Computed values

Within r2SCAN meta-GGA, Au5 Ir3 (space group P4/mmm) is found to have a density of states within about 0.2 eV of the Fermi energy of 1.224 states/eV per atom.